Q: What does rev-vdW-DF2 give for the MgO(100)-supported Sn_4 cluster (bare support) (lowest form found, unreacted with the surface) (remark: the same calculation in r2SCAN+rVV10 missed its lab check; the flat form isn't level)?
A: The cluster binding energy per atom vs. separated adatoms on the surface (positive = bound) is 1.38 eV, the binding energy of one atom to the rest of the adsorbed cluster, relative to an isolated adatom (positive if bound) is 2.31 eV and the binding energy relative to separate adsorbed clusters of 2 and 2 atoms (positive if bound) is 1.73 eV.

Q: What does RPBE give for a 6-atom Au cluster on bare TiN(100) (lowest form found, unreacted with the surface) (remark: the same calculation in r2SCAN+rVV10 missed its lab check; a larger cell may hold a lower, longer shape)?
A: The cluster binding energy per atom vs. separated adatoms on the surface (positive = bound) is -0.01 eV, the binding energy of one atom to the rest of the adsorbed cluster, relative to an isolated adatom (positive if bound) is -0.52 eV, the ΔE per atom relative to bulk metal is 0.40 eV, the E_b/n relative to isolated gas-phase atoms (positive = bound) is 2.06 eV, the binding energy relative to separate adsorbed clusters of 4 and 2 atoms (positive if bound) is -0.18 eV and the binding energy relative to separate adsorbed clusters of 3 and 3 atoms (positive if bound) is 0.08 eV.

Task: estimate the r2SCAN+rVV10 result for W_6 adsorbed on pristine β-Si3N4(0001) (lowest form found, unreacted with the surface) (remark: this method missed its lab check; rests on an intact structure that is metastable against reacting with the surface; the surface is metastable, as it has a lower form).
Answer: cluster binding energy per atom vs. separated adatoms on the surface (positive = bound) -0.19 eV, ΔE per atom relative to bulk metal 1.85 eV, E_b/n relative to isolated gas-phase atoms (positive = bound) 6.51 eV, binding energy relative to separate adsorbed clusters of 4 and 2 atoms (positive if bound) -0.82 eV and binding energy relative to separate adsorbed clusters of 3 and 3 atoms (positive if bound) -1.92 eV

Task: estimate the PBEsol result for 5-atom Sn cluster on the Mo(110) surface (lowest form found, unreacted with the surface) (remark: the same calculation in r2SCAN+rVV10 missed its lab check).
Answer: cluster binding energy per atom vs. separated adatoms on the surface (positive = bound) 0.12 eV, binding energy of one atom to the rest of the adsorbed cluster, relative to an isolated adatom (positive if bound) 0.03 eV and binding energy relative to separate adsorbed clusters of 3 and 2 atoms (positive if bound) -0.02 eV

Task: estimate the r2SCAN+rVV10 result for the AlN(10-10)-supported Bi_3 cluster (bare support) (lowest form found, unreacted with the surface) (remark: this method missed its lab check).
Answer: cluster binding energy per atom vs. separated adatoms on the surface (positive = bound) 0.64 eV, binding energy of one atom to the rest of the adsorbed cluster, relative to an isolated adatom (positive if bound) 0.62 eV and E_b/n relative to isolated gas-phase atoms (positive = bound) 2.66 eV

Q: What does rev-vdW-DF2 give for Ag_4/CH3–Si(111) (one CH3 on each top-layer Si atom) (lowest form found, unreacted with the surface) (remark: the same calculation in r2SCAN+rVV10 missed its lab check)?
A: The cluster binding energy per atom vs. separated adatoms on the surface (positive = bound) is 1.15 eV, the binding energy of one atom to the rest of the adsorbed cluster, relative to an isolated adatom (positive if bound) is 1.95 eV, the ΔE per atom relative to bulk metal is 1.46 eV, the E_b/n relative to isolated gas-phase atoms (positive = bound) is 1.31 eV and the binding energy relative to separate adsorbed clusters of 2 and 2 atoms (positive if bound) is 1.06 eV.

Task: estimate the PBEsol result for a 3-atom Pt cluster on monolayer WS2 (lowest form found, unreacted with the surface) (remark: the same calculation in r2SCAN+rVV10 missed its lab check).
Answer: cluster binding energy per atom vs. separated adatoms on the surface (positive = bound) 0.56 eV, binding energy of one atom to the rest of the adsorbed cluster, relative to an isolated adatom (positive if bound) 1.36 eV and ΔE per atom relative to bulk metal 2.53 eV

Q: What does HSE06+D3(BJ)//r2SCAN+rVV10 give for Cu ad-cluster of 6 atoms on a freestanding MoS2 sheet one layer thick, lacking one in 16 of its top S atoms (lowest form found, unreacted with the surface) (remark: the same calculation in r2SCAN+rVV10 missed its lab check; each separated part has a vacancy of its own)?
A: The cluster binding energy per atom vs. separated adatoms on the surface (positive = bound) is -0.57 eV and the binding energy relative to separate adsorbed clusters of 4 and 2 atoms (positive if bound) is -0.65 eV.

Task: estimate the r2SCAN+rVV10 result for a 6-atom W cluster on θ-TaN(0001), with a full layer of NH in the places of the next N (lowest form found, unreacted with the surface) (remark: this method missed its lab check; a larger cell may hold a lower, longer shape; rests on an intact structure that is metastable against reacting with the surface; the program warned about an electronic state; the slab's magnetism may be an artefact; an idealized termination).
Answer: cluster binding energy per atom vs. separated adatoms on the surface (positive = bound) 0.96 eV, binding energy of one atom to the rest of the adsorbed cluster, relative to an isolated adatom (positive if bound) 1.44 eV, ΔE per atom relative to bulk metal 3.03 eV, E_b/n relative to isolated gas-phase atoms (positive = bound) 5.32 eV, binding energy relative to separate adsorbed clusters of 4 and 2 atoms (positive if bound) 1.84 eV and binding energy relative to separate adsorbed clusters of 3 and 3 atoms (positive if bound) 1.80 eV

Task: estimate the PBEsol result for a 4-atom Al cluster on Ru(0001), with a quarter layer of O in hcp hollows (2×2) (lowest form found, unreacted with the surface) (remark: the same calculation in r2SCAN+rVV10 missed its lab check; a larger cell may hold a lower, longer shape; rests on an intact structure that is metastable against reacting with the surface).
Answer: cluster binding energy per atom vs. separated adatoms on the surface (positive = bound) 0.16 eV, binding energy of one atom to the rest of the adsorbed cluster, relative to an isolated adatom (positive if bound) 0.27 eV, ΔE per atom relative to bulk metal -0.46 eV, E_b/n relative to isolated gas-phase atoms (positive = bound) 4.27 eV and binding energy relative to separate adsorbed clusters of 2 and 2 atoms (positive if bound) 0.51 eV

Q: What does rev-vdW-DF2 give for Zn_2/α-Al2O3(0001) (clean surface) (lowest form found, unreacted with the surface) (remark: the same calculation in r2SCAN+rVV10 missed its lab check; may include a change of the surface itself; a much lower form may have been missed; a cluster changed between flat and heaped in this method)?
A: The cluster binding energy per atom vs. separated adatoms on the surface (positive = bound) is 0.04 eV, the binding energy of one atom to the rest of the adsorbed cluster, relative to an isolated adatom (positive if bound) is 0.08 eV, the ΔE per atom relative to bulk metal is 0.75 eV and the E_b/n relative to isolated gas-phase atoms (positive = bound) is 0.35 eV.

Task: estimate the r2SCAN+rVV10 result for Al_5 adsorbed on pristine β-Mo2N(001) (lowest form found, unreacted with the surface) (remark: this method missed its lab check; the slab's magnetism may be an artefact).
Answer: cluster binding energy per atom vs. separated adatoms on the surface (positive = bound) 0.24 eV, binding energy of one atom to the rest of the adsorbed cluster, relative to an isolated adatom (positive if bound) 0.31 eV, ΔE per atom relative to bulk metal -0.57 eV, E_b/n relative to isolated gas-phase atoms (positive = bound) 4.31 eV and binding energy relative to separate adsorbed clusters of 3 and 2 atoms (positive if bound) 0.42 eV

Q: What does r2SCAN+rVV10 give for a 5-atom Ir cluster on bare monoclinic HfO2(-111) (lowest form found, unreacted with the surface) (remark: this method missed its lab check; rests on an intact structure that is metastable against reacting with the surface)?
A: The cluster binding energy per atom vs. separated adatoms on the surface (positive = bound) is 2.09 eV, the binding energy of one atom to the rest of the adsorbed cluster, relative to an isolated adatom (positive if bound) is 2.75 eV and the binding energy relative to separate adsorbed clusters of 3 and 2 atoms (positive if bound) is 2.89 eV.

Q: What does HSE06+D3(BJ)//r2SCAN+rVV10 give for W_6/ML-WSe2 (ML = monolayer) (lowest form found, unreacted with the surface) (remark: the same calculation in r2SCAN+rVV10 missed its lab check; rests on an intact structure that is metastable against reacting with the surface)?
A: The cluster binding energy per atom vs. separated adatoms on the surface (positive = bound) is 3.39 eV and the binding energy relative to separate adsorbed clusters of 4 and 2 atoms (positive if bound) is 6.48 eV.

Q: What does rev-vdW-DF2 give for a 4-atom Rh cluster on monolayer MoSe2 (lowest form found, unreacted with the surface) (remark: the same calculation in r2SCAN+rVV10 missed its lab check)?
A: The cluster binding energy per atom vs. separated adatoms on the surface (positive = bound) is 0.74 eV, the ΔE per atom relative to bulk metal is 2.37 eV and the E_b/n relative to isolated gas-phase atoms (positive = bound) is 3.74 eV.

Task: estimate the rev-vdW-DF2 result for the GaN(10-10)-supported Mo_6 cluster (bare support) (lowest form found, unreacted with the surface) (remark: the same calculation in r2SCAN+rVV10 missed its lab check; a larger cell may hold a lower, longer shape; the flat form isn't level).
Answer: cluster binding energy per atom vs. separated adatoms on the surface (positive = bound) 1.61 eV, binding energy of one atom to the rest of the adsorbed cluster, relative to an isolated adatom (positive if bound) 2.20 eV, ΔE per atom relative to bulk metal 1.81 eV and E_b/n relative to isolated gas-phase atoms (positive = bound) 4.95 eV

Task: estimate the HSE06+D3(BJ)//r2SCAN+rVV10 result for a 6-atom Ta cluster on α-cristobalite SiO2(101) with 4.9 F per nm² (lowest form found, unreacted with the surface) (remark: the same calculation in r2SCAN+rVV10 missed its lab check; rests on an intact structure that is metastable against reacting with the surface).
Answer: cluster binding energy per atom vs. separated adatoms on the surface (positive = bound) 4.50 eV, E_b/n relative to isolated gas-phase atoms (positive = bound) 4.89 eV and binding energy relative to separate adsorbed clusters of 4 and 2 atoms (positive if bound) 6.74 eV

Task: estimate the r2SCAN+rVV10 result for a 5-atom Co cluster on Al(111) (lowest form found, unreacted with the surface) (remark: this method missed its lab check; rests on an intact structure that is metastable against reacting with the surface).
Answer: cluster binding energy per atom vs. separated adatoms on the surface (positive = bound) 0.73 eV, E_b/n relative to isolated gas-phase atoms (positive = bound) 3.90 eV and binding energy relative to separate adsorbed clusters of 3 and 2 atoms (positive if bound) 1.28 eV

Task: estimate the r2SCAN+rVV10 result for a cluster of 2 cobalt atoms on a (0001)-oriented 4H-SiC substrate passivated with one H per uppermost Si atom (lowest form found, including any reaction with the surface) (remark: this method missed its lab check; it reacts with the surface, and a lower structure may well be missing).
Answer: cluster binding energy per atom vs. separated adatoms on the surface (positive = bound) 0.37 eV and E_b/n relative to isolated gas-phase atoms (positive = bound) 2.74 eV

Q: What does HSE06+D3(BJ)//r2SCAN+rVV10 give for Mo_2/α-MoO3(010) (clean surface) (lowest form found, unreacted with the surface) (remark: the same calculation in r2SCAN+rVV10 missed its lab check; an atom lies within the surface; the program warned about an electronic state)?
A: The cluster binding energy per atom vs. separated adatoms on the surface (positive = bound) is 0.19 eV, the binding energy of one atom to the rest of the adsorbed cluster, relative to an isolated adatom (positive if bound) is 0.38 eV and the E_b/n relative to isolated gas-phase atoms (positive = bound) is 4.85 eV.

Q: What does r2SCAN+rVV10 give for the TiC(100)-supported Ta_6 cluster (bare support) (lowest form found, unreacted with the surface) (remark: this method missed its lab check; a larger cell may hold a lower, longer shape; the program warned about an electronic state)?
A: The cluster binding energy per atom vs. separated adatoms on the surface (positive = bound) is 1.13 eV, the ΔE per atom relative to bulk metal is 1.48 eV, the E_b/n relative to isolated gas-phase atoms (positive = bound) is 6.83 eV and the binding energy relative to separate adsorbed clusters of 4 and 2 atoms (positive if bound) is 2.19 eV.

Task: estimate the RPBE result for 5-atom Ni cluster on the Ti(0001) surface (lowest form found, unreacted with the surface) (remark: the same calculation in r2SCAN+rVV10 missed its lab check; the slab's magnetism may be an artefact; a cluster changed between flat and heaped in this method).
Answer: cluster binding energy per atom vs. separated adatoms on the surface (positive = bound) 0.17 eV, binding energy of one atom to the rest of the adsorbed cluster, relative to an isolated adatom (positive if bound) 0.25 eV, ΔE per atom relative to bulk metal -0.42 eV, E_b/n relative to isolated gas-phase atoms (positive = bound) 4.56 eV and binding energy relative to separate adsorbed clusters of 3 and 2 atoms (positive if bound) 0.37 eV

Q: What does HSE06+D3(BJ)//r2SCAN+rVV10 give for Mo_2/ML-MoTe2 (ML = monolayer) (lowest form found, unreacted with the surface) (remark: the same calculation in r2SCAN+rVV10 missed its lab check; an atom lies within the surface; includes the cost of raising sunken adatoms to the surface; rests on an intact structure that is metastable against reacting with the surface)?
A: The cluster binding energy per atom vs. separated adatoms on the surface (positive = bound) is -1.67 eV and the binding energy of one atom to the rest of the adsorbed cluster, relative to an isolated adatom (positive if bound) is -3.34 eV.

Task: estimate the PBEsol result for 2-atom Ag cluster on the W(110) surface (lowest form found, unreacted with the surface) (remark: the same calculation in r2SCAN+rVV10 missed its lab check).
Answer: cluster binding energy per atom vs. separated adatoms on the surface (positive = bound) 0.05 eV, binding energy of one atom to the rest of the adsorbed cluster, relative to an isolated adatom (positive if bound) 0.10 eV, ΔE per atom relative to bulk metal -0.07 eV and E_b/n relative to isolated gas-phase atoms (positive = bound) 3.16 eV